Computed values

the transition state of the gas-phase protolysis Ru(CH3)Cp(CO)2 + N2H4 → Ru(NH2NH)(CH3)(CO)2 + CpH (singlet path) was studied in ωB97X-D3(BJ), where its incipient H–C bond distance equals 1.35 Å and its Mayer bond order of the forming H-C bond equals 0.56. Within ωB97X-D3(BJ), the product complex of the gas-phase protolysis NiCp(NO) + HCOOH → Ni(HCOO)(NO) + CpH (total electron spin 0) (remark: spin-contaminated) is found to have a hydrogen–carbon distance for the bond that the reaction forms of 1.10 Å and a Mayer bond order for the hydrogen–carbon bond established in the course of the reaction of 0.90. the transition state of the gas-phase protolysis Cu(P(CH3)3)Cp + CH3OH → Cu(P(CH3)3)(CH3O) + CpH (singlet path) was studied in ωB97X-D3(BJ), where its incipient H–C bond distance equals 1.28 Å and its Mayer bond order of the forming H-C bond equals 0.61. the transition state of the gas-phase protolysis Si(CH3)2(N(CH3)2)(NH2) + NH3 → Si(CH3)(N(CH3)2)(NH2)2 + CH4 (singlet reaction channel) was studied in ωB97X-D3(BJ), where its incipient H–C bond distance equals 1.61 Å and its Mayer bond order of the forming H-C bond equals 0.35. Within ωB97X-D3(BJ), the transition state for conversion of InH2(CH3) and H2 into InH3 and CH4 by homogeneous vapor-phase protonolysis (singlet reaction channel) is found to have an incipient H–C bond distance of 1.52 Å and a Mayer bond order of the forming H-C bond of 0.34.